Calculated properties

crystal; space group; functional; theoretical smallest direct gap [eV]
SnRb2F6; No. 164; HSE03; 7.138